We ran DFT (LDA) on Mg4In2AsPN8 (Pm, #6) (remark: doubtful: it includes the strain energy of another functional's geometry) and found that its ΔE_mix vs. Pmn21 Mg2InPN4 and Pmn21 Mg2InAsN4 is 3.980 meV per atom.